With r2SCAN+rVV10, we obtain for the etch step *Al + *NH + HF(g) + HF(g) → *Al-F + *NH-H + HF(g) (HF splitting its H-F bond over Al and NH, with a second HF as the proton's relay) on AlN(10-10) with all top-layer Al and N atoms singly terminated by OH and H, respectively (0.93 nm² cell) (remark: the surface is metastable, as it has a lower form) a zero-point contribution to the pre-reaction co-adsorption energy of the two molecules of 0.14 eV.
Calculations on an O atom (bonded to 2 H, and to Zr of the surface; donating an H bond to O) of intact adsorbed H2O on hydroxylated monoclinic ZrO2(-111) surface (4.5 bridging OH/nm²) (coverage 0.75 per nm²) with r2SCAN ΔSCF on r2SCAN+rVV10 geometries (remark: its lab check passed, but had no case like this; a bond of the surface opens) yield an O 1s core-level binding energy (CLBE, from the surface's pre-adsorption vacuum level, aligned to one measured peak) of 537.59 eV, an O 1s core-level shift with respect to the substrate line of 2.93 eV, an initial-state component of the O 1s binding energy shift with respect to the substrate line of 1.09 eV and a final-state relaxation term in BE(O 1s) − BE(substrate O 1s) of 1.84 eV.
Calculations on Mg-doped antipolar orthorhombic Pbca Hf0.5Zr0.5O2 with 6.25% Mg on the cation sites and 3.12% charge-compensating O vacancies on the O sites (clamped to the polar phase's (001) plane at -2% biaxial strain, in its own lowest orientation, one quasi-random Hf15Zr15Mg2O62 cell) with DFT (r2SCAN) (remark: not checked against measurements) yield an energy relative to the polar o-phase (Pca2_1) film of -40.7 meV per formula unit.
Calculations on the ligand transfer F* + BBr3 → Br* + BFBr2, which hands Br to a top La atom (originally bonded to 9 F) on (0001) LaF3 (1.33 nm² cell) with ωB97M-V//r2SCAN+rVV10 (remark: not checked against measurements) yield a binding energy of the reactant on the surface before reaction (negative if bound) of -1.56 eV, an energy of reaction between the separated reactants and the separated products of -1.00 eV, a ΔE_rxn (separated reactants → adsorbed products, before desorption) of -2.32 eV and an E_des of the gaseous product of 1.31 eV.
With HSE06 (partly with r2SCAN force constants) + T-matrix and Boltzmann transport, we obtain for Al on Zn's site in zinc-blende ZnSe (space group F-43m) (charge +1, no free-carrier scattering) (remark: the same calculation in r2SCAN missed its lab check on dopants that give free carriers; the defect's scattering is probably a little low) a phonon thermal conductivity at 300 K and a defect density of 1 × 10¹⁷ cm⁻³ of 17.5 W/mK, a lattice thermal conductivity at 300 K for a defect concentration of 1 × 10¹⁸ cm⁻³ of 17.5 W/mK, a lattice thermal conductivity κl (300 K, 1e19 defects/cm³) of 17.2 W/mK, a lattice thermal conductivity κL (300 K, 1e20 defects/cm³) of 15.2 W/mK and a lattice thermal conductivity κL (300 K, 1e21 defects/cm³) of 9.97 W/mK.
Calculations on N on As's site next to a vacancy of As in zinc-blende GaAs (space group F-43m) (charge +3, atom: N with 4 Ga at 1.97 to 2.12 Å, part of the defect) with r2SCAN ΔSCF (remark: such values missed their lab check; one k-point can split like atoms by about 0.3 eV) yield a N 1s core-level shift with respect to N_As in the 0 charge state of 0.74 eV, a N 1s initial-state CLS vs. N_As (q = 0) of 0.75 eV and a core-hole screening contribution to the N 1s binding-energy shift with respect to substitutional N_As with charge 0 of -0.01 eV.
With DFT (r2SCAN), we obtain for polar orthorhombic (Pca21) ZrO2 with Sc on 3.12% of the cation sites and V on 3.12% of the cation sites (stress-free, one quasi-random Zr30ScVO64 cell, uniform polarization reversal through the tetragonal structure) (remark: not checked against measurements; probably an upper bound) a transition-state energy for polarization switching, relative to the initial polar state of 24.3 meV per formula unit.
Calculations on a surface Si atom (bonded to O and Ge, and to F and Cl of the adsorbate; 0.5 Å above the adsorbate-free surface's top heavy atom) beside reacted ClF3 (split into Cl (on Si) and 3 × F (on Si)) on Si0.5Ge0.5(100) with Si–OH and Ge–H on every dimer, alternating sides along the dimer row (coverage 0.82 per nm²) with HSE06 ΔSCF on r2SCAN+rVV10 geometries (remark: one random arrangement of the alloy; other products may be lower) yield a Si 2p3/2 core-level binding energy (CLBE, from the surface's pre-adsorption vacuum level, aligned to one measured peak) of 107.01 eV and a Si 2p3/2 core-level shift with respect to the substrate line of 3.28 eV.
Calculations on the reaction Al(N(CH3)2)(Cp)* → Al(N(CH3)2)* + (Cp)* on Al-terminated NiAl(100) with rev-vdW-DF2 (remark: this method missed its lab check; an adsorbate's ring lies on the surface, and has nearly left its metal; the saddle is mainly another motion than the bond's breaking) yield an activation barrier relative to the adsorbed reactant of 1.05 eV.
With RPBE on r2SCAN geometries, we obtain for Al in solid solution in Ni3Si (space group Pm-3m) (rich limits set by the pure elements or spontaneous vacancies, ignoring other compounds) (remark: not checked against measurements; a lower, disordered structure isn't counted; this route is in doubt) an equilibrium interstitial diffusion activation energy Q in the Ni-rich limit, measured from its lowest-energy site of 5.15 eV and an equilibrium interstitial diffusion activation energy Q in the Si-rich limit, measured from its lowest-energy site of 4.46 eV.
Calculations on the gas-phase protolysis SiH3N(CH3)2 + CH3C(O)OH → SiH2(N(CH3)2)(OC(CH3)(O)) + H2 with ωB97X-D3(BJ) yield a reaction entropy ΔSr (298 K, 1 bar) of -57.5 J/(mol K) and a zero-point energy correction to the reaction enthalpy of -16.2 kJ/mol.
Calculations on an F atom (bonded to Si of the surface) of reacted BF3 (split into BF2 (on N and Si) and F (on Si)) on bare β-Si3N4(0001) (coverage 0.67 per nm²) with r2SCAN on r2SCAN+rVV10 geometries (remark: the surface is metastable, as it has a lower form; other products may be lower) yield a ground-state Bader charge of F of -0.84 e, a Bader charge of F with the core hole (hole charge included) of -0.02 e and a core-hole-induced increase in the adsorbate's Bader electron count (overestimates CT) of 0.17.
With HSE06-D3(BJ)//r2SCAN+rVV10, we obtain for the reaction O-SiMe2Cl* + H2O → O-SiMe2(OH)* + HCl (co-reactant's ligand exchange; following O-H* + SiMe2Cl2 → O-SiMe2Cl* + HCl; the grafted Si is bonded to one O of the surface) on amorphous SiO2 with 4.1 OH per nm² (1.45 nm² cell) (remark: one patch of a glass that a learned potential made) a calculated E_gap (thin slab, incl. surface states, before reaction) of 7.04 eV, a highest occupied orbital energy E_HOMO of the unreacted slab (vacuum level at zero) of -8.52 eV, a pre-reaction slab LUMO (vs. vacuum) of -1.48 eV, a calculated thin-slab Eg at the TS including surface states of 5.87 eV, a calculated E_LUMO − E_HOMO of the thin slab after the step (surface states counted, any volatile product removed) of 6.68 eV and a top of the slab's occupied states referenced to vacuum after the step once any gaseous product has left of -8.13 eV.
With hybrid DFT (HSE06), we obtain for near-interface N_O in an a-HfO2/a-InGaZn4O7 stack (1.9 Å into the amorphous InGaZn4O7 from interface 2, at a site bonded to 1 Ga + 1 In + 2 Zn) (remark: one site in one model; shallow levels aren't counted; a nearby site is lower; a lower state of another sort isn't counted; includes a wider rearrangement of the stack; a more oxidized form may be more stable) an equilibrium trap charge state with EF at Ev of a-InGaZn4O7 of 5 e and a stable charge state at the CBM of amorphous InGaZn4O7 of -1 e.
Calculations on the aqueous cleavage of the Si-N bond of Si(SiH3)(NH2)2-NHSiH3 (a cluster model of silicon-rich nitride) by water (helped by H3PO4) (3 further explicit waters, etchant at 1 mol/L, associative path) with ωB97M-V/C-PCM//B3LYP-D4 (remark: this method missed its lab check; probably overstates the barrier, as another protonated group would leave first; another of the molecules may react from a side branch more easily; ωB97M-V's Si-N barriers are far below those from measured etch rates) yield a ΔG‡(25 °C, largest rise from reactants or any earlier minimum) of 51.0 kJ/mol and a decadic logarithm of the Eyring–Polanyi rate per bond in s⁻¹ at 25 °C with etchant at 1 mol dm⁻³ of 3.9.
Calculations on the reaction SiH3CH3* → CH3* + SiH3* on Si-terminated PtSi(011) (axes b < a < c) precovered with 4.4 PF3 per nm² (1.58 nm² cell) with harmonic transition-state theory on optB88-vdW//rev-vdW-DF2 (remark: the same calculation in rev-vdW-DF2 missed its lab check on clean surfaces' barriers; counts from the reactant's rearranged layer; the search may have missed a lower arrangement of the layer) yield a base-10 logarithm of the reaction probability per incident gas molecule at 300 °C, if not blocked by the layer of -12.3.
Calculations on interstitial Zr inside the layer in free-standing monolayer ZrNCl (β) with r2SCAN+rVV10 (remark: a further charge may be stable) yield an equilibrium charge state at midgap of 2 e.
With r2SCAN molecular dynamics, we obtain for the recoil ejection of HfCl from the surface of reconstructed m-HfO2(001) (initially bare) with 2.8 per nm² of O→2 Cl substitutions (kick along the outward normal to the group HfCl as a whole with ligands that it shared with its neighbours, which has 5 Hf-O, 1 Hf-Cl and 1 Cl-Hf bonds to the surface and whose Hf lies 3.62 Å below the highest atom, 1.06 nm² cell at 0 K, one trajectory after a recoil of 25.31 eV, the departing fragment being the kicked atoms with any ligands that hung on them, less any that have broken away) a sphere-projected magnetic moment of the leaving fragment at 10.66 fs of 0.00 Bohr magnetons, a sphere-projected magnetic moment of the leaving fragment at 22.89 fs of 0.00 Bohr magnetons, a sphere-projected magnetic moment of the leaving fragment at 36.2 fs of 0.00 Bohr magnetons, a sphere-projected magnetic moment of the leaving fragment at 48.23 fs of 0.00 Bohr magnetons, a sphere-projected magnetic moment of the leaving fragment at 63.84 fs of 0.00 Bohr magnetons and a sphere-projected magnetic moment of the leaving fragment at 80.13 fs of 0.00 Bohr magnetons.
Calculations on a Ga atom (bonded to 4 O; 3.55 Å from the defect) at an O vacancy (charge +2; the missing O was bonded to 2 Ga and 1 Zn; nearest metals Zn at 2.0 Å, Ga at 2.2 Å, Ga at 2.9 Å, Zn at 3.3 Å and Ga at 3.5 Å) in amorphous oxide of Ga and Zn in the atomic ratio 1:1 with HSE06 on r2SCAN geometries (remark: such values missed their lab check; a learned potential made the glass) yield a ⁷¹Ga QCC (C_Q) of -18.4 MHz.
With DFT (r2SCAN), we obtain for Ga on As's site near the interface of Al2O3 on cation-terminated In0.5Ga0.5As(001) (4.7 Å into the In0.5Ga0.5As from interface 2, the lower cation-terminated (001) face of In0.5Ga0.5As against Al2O3, at a site bonded to 2 Ga + 2 In, Fermi level at the VBM of In0.5Ga0.5As, against α-Ga and grey As) (remark: one site in one model; not converged with the cell's size; not checked against measurements) an E^f (q = +2) of 2.72 eV and an E^f (q = 0) of 2.08 eV.
Calculations on substitutional oxygen adjacent to substitutional tin (OC–SnC) in cubic diamond (C) (charge +1, spin 1/2, about Cs symmetry, nucleus: O with 2 C at 1.45 Å and 1 Sn at 1.88 Å, part of the defect, 2.09 Å from the atom with the most spin) with r2SCAN on HSE06 geometries (remark: in a test radical the isotropic part was over 25% off the all-electron value) yield an isotropic part of the ¹⁷O hyperfine tensor of -220 MHz and an axial component of the ¹⁷O hyperfine tensor, (A∥ − A_iso)/2 of -11.4 MHz.
With PBE0-D3(BJ)//ωB97X-D3(BJ), we obtain for the gas-phase reaction Al(C2H5)3 + CH3CH2OH → Al(CH3CH2O)(C2H5)2 + C2H6 a ΔrH(298 K) of -148.0 kJ/mol.
With RPBE on rescaled r2SCAN geometries, we obtain for the H_i-O_Ni defect pair (O off-center) in NiSi (space group Pnma) (MnP type structure, 96-site supercell, 4.38 Å apart, sharing no host neighbours, H beside 3 Ni and 2 Si, O beside 3 Si) (remark: not checked against measurements; may include binding to the vacancy beside O) a binding energy Eb (positive values indicate an attractive interaction) of 0.022 eV.
With HISS, we obtain for Hf on In's site next to a vacancy of Ga in InGaZnO4 (space group P2/m) (with its cations ordered, on the In site with 6 O neighbours at a mean 2.19 Å, net spin 3 μB at charge +3 and 2 μB at charge +2) (remark: the same atoms are lower as another defect; the spin is unsure; an unsure charge correction; this method missed its lab check) a (3+/2+) level relative to the valence band maximum of 1.04 eV and a (3+/2+) level's depth below the conduction band minimum of 3.00 eV.
Calculations on a tantalum-on-zinc substitution (TaZn) in ordered Mg0.5Zn0.5O (space group Pmc21) (an ordered alloy) with r2SCAN with HSE06 band edges (remark: a further charge may be stable; a lower state may be missing) yield a most positive stable charge of 3 e.
With LC-ωPBE-D3(BJ)/SMD//B3LYP-D4, we obtain for the aqueous cleavage of the Si-Si bond of SiH2-Si on an edge of a ten-atom cage cut from silicon and capped with H, as on a (100) face (a cluster model of silicon) by water (helped by H3PO4) (3 further explicit waters, etchant at 1 mol/L, direct path with no adduct) (remark: this method missed its lab check) a ΔG‡(25 °C, largest rise from reactants or any earlier minimum) of 139.9 kJ/mol and a decadic logarithm of the Eyring–Polanyi rate per bond in s⁻¹ at 25 °C with etchant at 1 mol dm⁻³ of -11.7.
With DFT (r2SCAN), we obtain for polar orthorhombic (Pca21) Hf0.25Zr0.75O2 with Y on 6.25% of the cation sites and compensating vacancies on 1.56% of the O sites (stress-free, one quasi-random Zr23Hf7Y2O63 cell, uniform polarization reversal with oxygen crossing the cation planes, through Pbcm) (remark: the same calculation in r2SCAN+rVV10 missed its lab check; real films switch at far lower fields) an intrinsic coercive field for forward switching, from the steepest slope of the energy path of 16.8 MV/cm and a homogeneous-switching coercive field from the path's steepest slope, backward of 16.2 MV/cm.
With hybrid DFT (HSE06), we obtain for a P vacancy with added H near the interface of Al2O3 on In-terminated InP(001) (2.0 Å into the InP from interface 1, the upper cation-terminated (001) face of InP against Al2O3) (remark: one site in one model; one charge is only metastable; includes a wider rearrangement of the stack; its depth differs with its charge; this method missed its lab check) a thermodynamic charge transition level ε(0/-1) referenced to the InP valence band maximum of 1.41 eV and a thermodynamic charge transition level ε(-1/-2) referenced to the InP valence band maximum of 1.68 eV.
With HSE06//r2SCAN+rVV10, we obtain for the removal of one surface atom as MgCl2(g) on hydroxylated MgO(111), with 13.1 bridging OH per nm², after adsorbing 2.2 HCl per nm² (0.92 nm² cell) (remark: not checked against measurements; an upper bound) an energy of removal at the most favourable site found, using surface ligands where any are needed of 4.44 eV.
With TASK, we obtain for V_O with added S near the a-HfO2/a-SiO2 interface (1.2 Å into the amorphous HfO2 from interface 1) (remark: one site in one model; a metastable level in HSE06; the defect moves or rebonds away from this site; includes a wider rearrangement of the stack; the same calculation in HSE06 missed its lab check) a +4/+3 trap level above the valence band edge of amorphous HfO2 of 2.33 eV.
Calculations on O on C's site near the interface of nitrided SiO2 on the polar faces of 4H-SiC (0.9 Å into the 4H-SiC from interface 1, the Si face, (0001), of 4H-SiC against nitrided SiO2) with hybrid DFT (HSE06) (remark: one site in one model; this method missed its lab check) yield an ε(+2/+1) − E_VBM, 4H-SiC of 1.84 eV and an ε(+1/0) − E_VBM, 4H-SiC of 2.03 eV.
Calculations on a free-standing (111) film of 6 cation layers cut from monoclinic (P21/c) ZrO2 (bare, doped with 2 Y for Zr and 1 O vacancy per 49 Å² cell, dopants in the outermost cation layer) with PBEsol on r2SCAN+rVV10 geometries (remark: not checked against measurements) yield a dopant formation energy with bixbyite Y2O3 as source and monoclinic ZrO2 as sink of -0.158 eV per Y and a change in vacuum-level offset upon doping (face nearer the dopants minus far face) of -0.27 eV.